Computed values

With r2SCAN, we obtain for Hf$_2$Y$_2$O$_5$Se$_2$ in I4/mmm a volume of 17 Å³/atom.

With the study of a defect (r2SCAN+rVV10, against HSE06's band edges), we obtain for a sulfur atom occupying a chlorine lattice site (SCl) in HfLi$_2$Cl$_6$ in P$\bar{3}$1m a defect's formation energy in mid-gap, under the growth that favours it of 1.32 eV.

With r2SCAN, we obtain for PdY in Cmcm a formation energy of -0.9 eV/atom. Measurements on PdY (phase not stated) find a formation enthalpy of -190 kJ/mol (298 K, high temperature calorimetry).

Calculations on the (101) surface of ThNiSn in Pnma with r2SCAN yield an adsorption energy of whole CH4 in the try's functional of -0.23 eV and an energy of CH4's fragments side by side in the try's functional of -0.31 eV.

With HSE06, we obtain for AgI in F$\bar{4}$3m a calculated band gap of 2.5 eV. Experimentally, AgI (F-43m) has a band gap of 2.91 eV (γ (zincblende), liquid-helium temperature where available).

Calculations on a (110) slab of half-Heusler PbAuLu with r2SCAN+rVV10 yield a surface energy of 1.4 J/m2.

Calculations on TcNbSb in F$\bar{4}$3m with PBE yield a net magnetic moment of 0.0 μB/atom.

Calculations on a (101) slab of Pb$_2$CaI$_6$ in I$\bar{4}$m2 with rev-vdW-DF2 (remark: perhaps lowered by a distortion) yield a surface energy of 0.1 J/m2.

Calculations on the barium defect in Ga$_{30}$In$_6$N$_{36}$ with VASP (PBE+U) yield a level above the valence edge of 1.085 eV, a barrier to hole capture of 0.207 eV, a log10 of the hole capture coefficient of -7.63 cm³/s and a radiative electron capture coefficient of 0.0459 10⁻¹³ cm³/s.

Calculations on a 10-micron zincblende GaN film with a doping level of 2 x 10^15 cm^-3 with PBEsol yield an energy above the binaries of 6.5 meV per atom.

Calculations on chalcopyrite MgSiAs$_2$ in I$\bar{4}$2d with r2SCAN yield a volume of 23 Å³/atom.

With r2SCAN, we obtain for Zn$_5$LiSiP$_9$ in Pnma a net magnetic moment of 0.0 μB/atom.

With r2SCAN, we obtain for LiZnVO4 in P4_122, no. 91 a density of 4.43 g/cm³, an energy above competing phases of 21 meV/atom and a cohesive energy of 5.03 eV/atom. When LiZnVO4 (spinel, Fd-3m) is measured, the density is 4.34 g/cm³ (high-pressure spinel form, X-ray density).

Calculations on BaB$_2$O$_5$H$_2$ in P2/c with r2SCAN yield a calculated least direct gap of 5.54 eV.

With PBE, we obtain for Th$_8$S$_7$ in Fm$\bar{3}$m a volume of 25 Å³/atom.

Calculations on SnAlCuSe$_4$ in I$\bar{4}$ with r2SCAN+rVV10 yield a density of 5.07 g/cm³, an energy above competing phases of 11 meV/atom and a cohesive energy of 3.76 eV/atom.